DFT results

Task: estimate the r²SCAN+U result for Mn2ZrNbO8 (space group Cmmm).
Answer: reflectance (λ = 450 nm) 22 %, reflectance (λ = 550 nm) 25 %, reflectance (λ = 633 nm) 20 % and reflectance (λ = 650 nm) 19 %

Task: estimate the DFT (r2SCAN) result for Cs3Na(CO3)2 (space group P-3m1, #164).
Answer: conduction-band effective mass 0.55 m0